Simulation summary

DFT-PBEsol gives SrAl2SnO6 (R32) (remark: doubtful) an average nearest-neighbor distance at the 3-coordinate Sn site of 2.040 Å. DFT-PBE predicts that Cd2HfO4 (Pbam) has a bulk modulus B of 92 GPa. hybrid DFT (HSE06) gives GeGa2Sb2Se7 (P3m1) a calculated lowest direct bandgap of 0.767 eV. rev-vdW-DF2 predicts that Ti4WC5 (R-3m) (+2% uniaxial strain along [0001], other dimensions held) has a mean density of states in a window of roughly ±0.2 eV centred on EF of 0.232 states/eV per atom. DFT-PBE predicts that As4Ga8NP3 (No. 160) ((0001) biaxial strain, ε∥ = +1.5%, ε⊥ = 0) (remark: doubtful: it includes the strain energy of another functional's geometry) has a strain-induced change in total energy of -7.358 meV/atom. PW91 predicts that Mn2PCl (P3m1) (no spin) (remark: doubtful: it includes the strain energy of another functional's geometry) has an energy relative to the FM-initialized state of 529.7 meV per Mn atom. rev-vdW-DF2 gives zinc lead oxide (ZnPbO2) (No. 99) (-3% [100] uniaxial strain) (remark: doubtful) a conduction-band effective mass of 0.61 m₀. DFT-PBEsol gives sodium gold nitride (NaAu2N) (No. 123) a crystal density of 8.546 g/cm3, an average nearest-neighbor distance of 2.164 Å, a unit-cell parameter a of 4.144 Å, a c lattice constant of 4.875 Å and an average nearest-neighbor distance at the 2-coordinate Na site of 2.438 Å. PBE+D3 predicts that sulfur (No. 152) has a Hill-averaged shear modulus GH of 7.99 GPa, a Young's modulus (Voigt–Reuss–Hill average) of 20.22 GPa, an elastic constant C11 of 12.60 GPa, an elastic constant C12 of 4.64 GPa and an elastic constant C13 of 7.90 GPa. In the lab, S (Fddd) shows a Young's modulus of 19.5 GPa. In the lab, S (orthorhombic, Fddd) shows a shear modulus of 5.3 GPa (single crystal, 298 K, isotropic average). PET-MAD-S 1.6 (machine-learned potential) gives AlIn4N2Sb3 (No. 160) a frequency of the lowest Γ-point optical mode (negative values denote imaginary frequencies) of 27.98 cm⁻¹. DFT (LDA) predicts that HfS2Se2Sn (No. 156) (biaxially strained by -2.4% in the (0001) plane) has a strain-induced change in total energy of 13.75 meV/atom and a half-trace of the in-plane stress tensor (compression negative) of -4.075 GPa. PBE+U gives intermetallic Gd2CuHgAl6 (No. 99) a maximum atom-resolved spin moment of 6.940 Bohr magnetons. DFT-PBEsol gives ordered Sn0.5Ge0.5N (No. 46) a unit-cell parameter a of 5.627 Å, a b of 7.693 Å, a c lattice constant of 5.089 Å, a crystal density of 6.614 g/cm3, an average nearest-neighbor distance of 1.955 Å and a d_min(N–first shell) of 1.831 Å. hybrid DFT (HSE06) gives potassium lanthanum hafnium oxide (KLaHf2O6) (No. 38) a calculated lowest direct bandgap of 5.397 eV. DFT-PBEsol predicts that scandium tin oxide (Sc2SnO5) (No. 62) has a conduction-band effective mass of 0.60 m₀. DFT-PBE gives Pb2SbTaO6 (Amm2) a calculated lowest direct bandgap of 1.046 eV.